DFT results

crystal & case & theory & isotropic ¹⁴N hyperfine coupling a [MHz] & axial ¹⁴N hyperfine coupling b (A∥ = a + 2b) [MHz] & quadrupole coupling eQVzz/h of ¹⁴N [MHz] & field-gradient asymmetry η & net spin on the atom (in its Voronoi cell) [electrons] & net s spin on the atom (in its PAW sphere) [electrons] \\
\hline
wurtzite AlN & Si substituting for Al next to Hf substituting for Al (SiAl–HfAl), charge -1, spin 1/2, about Cs symmetry, nucleus: N with 3 Al at 1.86 to 1.89 Å and 1 Hf at 2.11 Å, 2.11 Å from the atom with the most spin, mean of 2 alike & HSE06 & 1.73 & 1.43 & -0.91 & 0.47 & 0.042 & 0.001 \\